DFT results

According to r2SCAN+rVV10, the reaction Ga-O + HBr → Ga-Br + H-O of one molecule with one Ga-O bond in amorphous InGaZnO4 (at one 1.84 Å bond picked as typical, with the attacked Ga bonded to 4 O, and the leaving O to 2 Ga and 1 Zn at angles of 115° and 122° to the bond, in the product) (remark: a learned potential made the glass; other bonds change too; the molecule splits at another bond first; the attacked bond doesn't fully break) has a distance of the departing oxygen atom from the attacked gallium atom of 2.00 Å, a Ga–Br distance (attacked atom to the molecule's Br) of 2.87 Å, a distance between the Br of the molecule and the transferred H of 2.66 Å and a distance d(O–H) between the leaving and transferred atoms of 1.09 Å.